Compound & Space group & Theory & Volume [Å³/atom] \\
\hline
Zr4Al3C6 & P63/mmc & DFT (r2SCAN) & 12.3 \\
Ir₂MoTi₃ & Cmmm, #65 & DFT (r2SCAN) & 15.0 \\